aqueous cleavage of the Si-H bond of SiH2(CH3)-H (a cluster model of hydrogen-rich SiC or SiCO) by HF, 3 extra explicit H2O, [etchant] = 1 M, direct route, no adduct by LC-ωPBE-D3(BJ)/SMD//B3LYP-D4 (remark: this method missed its lab check) -> Gibbs free energy of activation ΔG‡ at 25 °C for the greatest climb from the reactants or any previously reached minimum 97.9 kJ mol⁻¹, base-10 logarithm of the per-bond Eyring rate in s⁻¹ at 25 °C and an etchant concentration of 1 mol L⁻¹ -4.4
H₃O⁺-assisted acid hydrolysis of the Ge-Ge σ bond in GeH(GeH₃)(OH)-GeH₃ in water (cluster model of germanium), 3 extra explicit H2O, [etchant] = 1 M, direct route, no adduct by ωB97M-V/C-PCM//B3LYP-D4 (remark: this method missed its lab check; probably too high, as the hydronium must stay beside the bond; ωB97M-V's barriers for Ge and SiGe are far above those from measured etch rates) -> Gibbs free energy of activation ΔG‡ at 25 °C for the greatest climb from the reactants or any previously reached minimum 188.2 kJ mol⁻¹, base-10 logarithm of the per-bond Eyring rate in s⁻¹ at 25 °C and an etchant concentration of 1 mol L⁻¹ -20.2
aqueous oxidation of the Si-Si bond of SiH(OSiH3)(SiH3)-SiH3 (a cluster model of silicon's native oxide) by ClO⁻, etchant conc. 1 M, single-step oxidation, 3 added explicit H₂O by LC-ωPBE-D3(BJ)/SMD//B3LYP-D4 (remark: this method missed its lab check; only the oxidant's O transfer was searched, and its Cl transfer may be much faster) -> Gibbs free energy of activation ΔG‡ at 25 °C for the greatest climb from the reactants or any previously reached minimum 51.8 kJ mol⁻¹, base-10 logarithm of the per-bond Eyring rate in s⁻¹ at 25 °C and an etchant concentration of 1 mol L⁻¹ 3.7
Ge-N bond-breaking reaction in wet etching of an oxidized germanium nitride surface (modeled as the cluster GeF₃-NHGe(OH)₃) by aqueous HF, microsolvated by 3 extra waters, 1 mol/L etchant, associative route by r2SCAN-D4/SMD//B3LYP-D4 (remark: this method missed its lab check) -> ΔG‡(25 °C, largest rise from reactants or any earlier minimum, incl. off-path) 54.5 kJ mol⁻¹, base-10 logarithm of the per-bond Eyring rate in s⁻¹ at 25 °C and an etchant concentration of 1 mol L⁻¹ 3.2
aqueous cleavage of the Si-Si bond of SiH-Si at a corner of a ten-atom cage cut from silicon and capped with H, as on a (111) face (a cluster model of silicon) by water (helped by NH3), 3 extra explicit H2O, [etchant] = 1 M, direct route, no adduct by ωB97M-V/C-PCM//B3LYP-D4 (remark: this method missed its lab check) -> Gibbs free energy of activation ΔG‡ at 25 °C for the greatest climb from the reactants or any previously reached minimum 90.6 kJ mol⁻¹, base-10 logarithm of the per-bond Eyring rate in s⁻¹ at 25 °C and an etchant concentration of 1 mol L⁻¹ -3.1
the aqueous cleavage of the Sc-O bond of Sc(OH)2(H2O)-OSc(OH)2(H2O) (a cluster model of Sc2O3) by H3PO4, 3 further explicit waters, etchant at 1 mol/L, an alternative to the lowest path found, a path on which the metal first binds the new group by PBE0-D3(BJ)/SMD//B3LYP-D4 (remark: this method missed its lab check; a structure keeps a stray imaginary mode; the metal has fewer neighbors than in many solids, so may react far more easily than its film; the metal may hold too few waters; ωB97M-V's barriers on metals are below measured ones; forms with a further bridge, which can be much lower, were left out) -> Gibbs free energy of activation ΔG‡ at 25 °C for the greatest climb from the reactants or any previously reached minimum 49.8 kJ mol⁻¹
H₃PO₄-assisted hydrolysis of the Si–O bond in Si(OH)₃-OAl(OH)₂(H₂O) (aluminum silicate cluster model) in aqueous solution, 3 additional explicit waters, etchant concentration 1 mol/L, associative mechanism, alternative to the lowest-energy path located by LC-ωPBE-D3(BJ)/SMD//B3LYP-D4 (remark: this method missed its lab check; the metal has fewer neighbors than in many solids, so may react far more easily than its film; the metal may hold too few waters; forms with a further bridge, which can be much lower, were left out) -> Gibbs free energy of activation ΔG‡ at 25 °C for the greatest climb from the reactants or any previously reached minimum 88.9 kJ mol⁻¹
the aqueous cleavage of the Si-N bond of Si(CH3)3-NHSiH3 (a cluster model of SiCN) by H2F3⁻, 3 further explicit waters, etchant at 1 mol/L, direct path with no adduct by LC-ωPBE-D3(BJ)/SMD//B3LYP-D4 (remark: this method missed its lab check; ωB97M-V's Si-N barriers are far below those from measured etch rates) -> Gibbs free energy of activation ΔG‡ at 25 °C for the greatest climb from the reactants or any previously reached minimum 54.7 kJ mol⁻¹, base-10 logarithm of the per-bond Eyring rate in s⁻¹ at 25 °C and an etchant concentration of 1 mol L⁻¹ 3.2
aqueous reaction of water with the SiGe model cluster Si(GeH₃)(OH)₂-GeH₃ that breaks the Si–Ge bond, no further explicit solvent waters, etchant at 1 M, direct pathway, no adduct by LC-ωPBE-D3(BJ)/SMD//B3LYP-D4 (remark: this method missed its lab check; ωB97M-V's barriers for Ge and SiGe are far above those from measured etch rates) -> Gibbs free energy of activation ΔG‡ at 25 °C for the greatest climb from the reactants or any previously reached minimum 143.0 kJ mol⁻¹, common logarithm of the transition-state theory (TST) rate per bond per second in pure water at 25 °C -12.3
the aqueous cleavage of the Si-Si bond of Si(OH)2-Si on an edge of a ten-atom cage cut from silicon and capped with H, as on a (100) face (a cluster model of silicon) by HF2⁻ with NH4⁺, 3 further explicit waters, etchant at 1 mol/L, its parts already together, associative path by LC-ωPBE-D3(BJ)/SMD//B3LYP-D4 (remark: this method missed its lab check) -> Gibbs free energy of activation ΔG‡ at 25 °C for the greatest climb from the reactants or any previously reached minimum 60.3 kJ mol⁻¹, common logarithm of the transition-state theory (TST) rate per bond per second with 1 molar pre-associated etchant at 25 °C 2.2
the aqueous cleavage of the Si-H bond of Si(SiH3)2F-H (a cluster model of silicon) by NH2O⁻, 3 further explicit waters, etchant at 1 mol/L, an alternative to the lowest path found, associative path by PBE0-D3(BJ)/SMD//B3LYP-D4 (remark: this method missed its lab check; rough, as a constrained structure stands in for a saddle) -> Gibbs free energy of activation ΔG‡ at 25 °C for the greatest climb from the reactants or any previously reached minimum 73.8 kJ mol⁻¹
aqueous cleavage of the Si-O bond of SiF-O at a corner of the cage Si4O6, whose other corners bear H (a cluster model of SiO2) by F⁻, microsolvated by 3 extra waters, 1 mol/L etchant, associative route by ωB97M-V/SMD//B3LYP-D4 (remark: this method missed its lab check) -> Gibbs free energy of activation ΔG‡ at 25 °C for the greatest climb from the reactants or any previously reached minimum 36.1 kJ mol⁻¹, base-10 logarithm of the per-bond Eyring rate in s⁻¹ at 25 °C and an etchant concentration of 1 mol L⁻¹ 6.5, log10 of the bimolecular Eyring rate constant per bond (L mol⁻¹ s⁻¹, 25 °C, dilute limit) 6.5
aqueous-phase reaction of H₂O₂ with the zirconium silicate model cluster Zr(OSiH₃)₂(OH)–OSiH₃ that breaks the Zr–O bond but preserves the O–O bond, 3 additional explicit water molecules, 1 M etchant, pathway in which the metal first binds the incoming group by ωB97M-V/C-PCM//B3LYP-D4 (remark: this method missed its lab check; the metal has fewer neighbors than in many solids, so may react far more easily than its film; the metal may hold too few waters; ωB97M-V's barriers on metals are below measured ones; forms with a further bridge, which can be much lower, were left out) -> Gibbs free energy of activation ΔG‡ at 25 °C for the greatest climb from the reactants or any previously reached minimum 54.5 kJ mol⁻¹, base-10 logarithm of the per-bond Eyring rate in s⁻¹ at 25 °C and an etchant concentration of 1 mol L⁻¹ 3.2
aqueous-phase scission of the Si-O linkage by H₂F₃⁻ in the Si(OSiH₃)(CH₃)₂-OSiH₃ cluster representing an organosilicate low-κ dielectric, microsolvated by 3 extra waters, 1 mol/L etchant, associative route by ωB97M-V/SMD//B3LYP-D4 (remark: this method missed its lab check; a lower path may exist) -> Gibbs free energy of activation ΔG‡ at 25 °C for the greatest climb from the reactants or any previously reached minimum 67.8 kJ mol⁻¹, base-10 logarithm of the per-bond Eyring rate in s⁻¹ at 25 °C and an etchant concentration of 1 mol L⁻¹ 0.9, log10 of the bimolecular Eyring rate constant per bond (L mol⁻¹ s⁻¹, 25 °C, dilute limit) 0.9
In–O bond scission in In(OH)₂(H₂O)-OIn(OH)₂(H₂O), a molecular model of In₂O₃, via acidic hydrolysis with H₃O⁺ in water, 3 more waters included explicitly, 1 mol dm⁻³ etchant, proceeds by hydrolysis by ωB97M-V/SMD//B3LYP-D4 (remark: this method missed its lab check; the metal has fewer neighbors than in many solids, so may react far more easily than its film; the metal may hold too few waters; ωB97M-V's barriers on metals are below measured ones; forms with a further bridge, which can be much lower, were left out) -> Gibbs free energy of activation ΔG‡ at 25 °C for the greatest climb from the reactants or any previously reached minimum 43.7 kJ mol⁻¹, base-10 logarithm of the per-bond Eyring rate in s⁻¹ at 25 °C and an etchant concentration of 1 mol L⁻¹ 5.1